DFT results

crystal; space group; case; method; remark; result
α-quartz SiO₂; -; Ir in an interstitial position, total spin moment of 1 μB in the +2 charge state and 2 μB in the +1 charge state, with a metastable structure in the +1 charge state; DD-r²SCAN; "a lower electronic state was found; such values missed their lab check"; "full width at half maximum of the emission band at 0 K for electron capture at charge +2 0.67 eV; free-to-bound emission linewidth at 0 K (hole capture in charge state +1) 0.54 eV"
alpha-GaN; -; Ge replacing N, N↑ − N↓ equivalent to 2 μB at q = +1 and 1 μB at q = 0; HSE; such values missed their lab check; "full width at half maximum of the emission band at 0 K for electron capture at charge +1 0.39 eV; free-to-bound emission linewidth at 0 K (hole capture in charge state 0) 0.38 eV"
monoclinic HfO₂; -; Rh in an interstitial position, N↑ − N↓ equivalent to 1 μB at q = +4 and 0 μB at q = +3; HISS; "an unsure charge correction; such values missed their lab check"; full width at half maximum of the emission band at 0 K for electron capture at charge +4 0.52 eV
diamond cubic Si; Fd-3m; Fe on Si's site, net spin 4 μB at charge 0 and 5 μB at charge -1; r²SCAN; "the spin is unsure; such values missed their lab check"; "full width at half maximum of the emission band at 0 K for electron capture at charge 0 0.09 eV; free-to-bound emission linewidth at 0 K (hole capture in charge state -1) 0.06 eV"
beta-Si₃N₄; -; pair made of a N vacancy defect and Ge replacing Si, at the N site with 3 Si neighbors (average distance 1.73 Å), spin moment 0 μB in the +1 charge state and 1 μB in the 0 charge state, with the +1 charge state in a metastable structure; DD-r²SCAN; such values missed their lab check; "full width at half maximum of the emission band at 0 K for electron capture at charge +1 0.61 eV; free-to-bound emission linewidth at 0 K (hole capture in charge state 0) 0.55 eV"
diamond-cubic Ge; Fd-3m; C on Ge's site next to a vacancy of Ge, net spin 2 μB at charge -2 and 1 μB at charge -3; DD-r²SCAN; "the spin is unsure; less sure for a partly filled level; depends on the cell's size; such values missed their lab check"; free-to-bound emission linewidth at 0 K (hole capture in charge state -3) 0.06 eV
β-Ga₂O₃; C2/m; Ag replacing Ga, 6-fold O-coordinated Ga site, mean distance 2.00 Å, total magnetic moment 1 μB for q = +1 and 2 μB for q = 0; DD-r²SCAN; such values missed their lab check; full width at half maximum of the emission band at 0 K for electron capture at charge +1 0.59 eV
4H-SiC; P63mc; Mg on Si's site next to a vacancy of C, on the hexagonal site of C and the quasi-cubic site of Si, net spin 0 μB at charge 0 and 1 μB at charge -1; HSE; such values missed their lab check; "full width at half maximum of the emission band at 0 K for electron capture at charge 0 0.35 eV; free-to-bound emission linewidth at 0 K (hole capture in charge state -1) 0.39 eV"